- InAl₅PAs₅ (Cm): r2SCAN E_f -0.60 eV atom⁻¹
- FeNiTi₂O₆ (R3): r2SCAN+rVV10 (remark: doubtful: it includes the strain energy of another functional's geometry) E_f -2.58 eV atom⁻¹
- Hg₂Zn₅Te₇ (Cm): PBEsol E_f -0.32 eV atom⁻¹
- La₃RhNi₂Sn₃ (P-62m): HSE06 (remark: doubtful: it includes the strain energy of another functional's geometry) E_f -0.83 eV atom⁻¹
- Ni₄AgAl₅ (P4/mmm): PBEsol E_f -0.56 eV atom⁻¹
- CeU₃B₃C₅ (Pmm2): r2SCAN E_f -0.44 eV atom⁻¹
- Ca2NiC2 (P-3m1): vdW-DF-C09 (remark: doubtful: it includes the strain energy of another functional's geometry) E_f -0.13 eV atom⁻¹
- Mg₂Pb₃S₃Se₂ (R3m): PBEsol E_f -0.84 eV atom⁻¹
- Ba₂VO₄ (P2₁/c): r2SCAN+rVV10 (remark: doubtful: it includes the strain energy of another functional's geometry) E_f -3.05 eV atom⁻¹
- LaRhNiSnAs (P4/nmm): optB86b-vdW (remark: doubtful: it includes the strain energy of another functional's geometry) E_f -0.83 eV atom⁻¹
- Ba3Pd3Ga2SiGe6 (Fmm2): PBEsol E_f -0.62 eV atom⁻¹
- La₆In₂CN (Fm-3m): PET-OMat-S (machine-learned potential) E_f -0.64 eV atom⁻¹